First-principles data

With r2SCAN+SOC, we obtain for Fr2LiCrF6 [P-3m1] a magnetic anisotropy energy density of -0.030 MJ/m³ and a magnetic anisotropy ΔE of -0.034 meV per magnetic atom.
With r2SCAN+SOC, we obtain for FeCu6Zn5 [Cmmm] a magnetic anisotropy energy density of 0.061 MJ/m³, a magnetic anisotropy ΔE of 0.056 meV per magnetic atom, a magnetocrystalline anisotropy field μ₀H_A of 0.61 T, a κ (magnetic hardness) of 1.11 and an upper bound on (BH)_max of 12 kJ/m³.
Calculations on NiPt3 [C2/m] with r2SCAN+SOC yield a magnetic anisotropy energy density of 0.90 MJ/m³, a magnetic anisotropy ΔE of 0.32 meV per magnetic atom, a magnetocrystalline anisotropy field μ₀H_A of 6.1 T, a κ (magnetic hardness) of 2.87 and an upper bound on (BH)_max of 27 kJ/m³.
Calculations on Ni4CuGa [C2/m] with r2SCAN+SOC yield a magnetic anisotropy energy density of 0.021 MJ/m³ and a magnetic anisotropy ΔE of 0.0021 meV per magnetic atom.
With r2SCAN+SOC, we obtain for W2CoRh [P4/mmm] a magnetic anisotropy energy density of -0.063 MJ/m³ and a magnetic anisotropy ΔE of -0.022 meV per magnetic atom.
Calculations on Mn3Pd12Ge [P4/mmm] with r2SCAN+SOC yield a magnetic anisotropy energy density of -0.44 MJ/m³ and a magnetic anisotropy ΔE of -0.22 meV per magnetic atom.
Calculations on Y6CoZn5 [Immm] with r2SCAN+SOC yield a magnetic anisotropy energy density of 0.0039 MJ/m³ and a magnetic anisotropy ΔE of 0.0065 meV per magnetic atom.
Calculations on Ca2FeZnN [P4/mmm] with r2SCAN+SOC yield a magnetic anisotropy energy density of 0.52 MJ/m³ and a magnetic anisotropy ΔE of 0.30 meV per magnetic atom.